Calculated properties

[RPBE] SiO2/Si0.75Ge0.25(001) strained to Si, Si dangling bond (backed by two Si and one Ge, a model of the Pb1 centre) near the interface, 1.0 Å into the Si0.75Ge0.25 from interface 1, total charge 0, reaction: Si-H + NH3 → Si-NH2 + H2 (remark: one path at one site in one model; the bonds that change differ from those named; an end point may not be fully relaxed; not checked against measurements): energy of the initial state with respect to a lone neutral passivated site and a free NH3 molecule = 0.41 eV, energy of the transition state with respect to a lone neutral passivated site and a free NH3 molecule = 2.35 eV, E_FS relative to isolated neutral passivated site + NH3(g) = 0.67 eV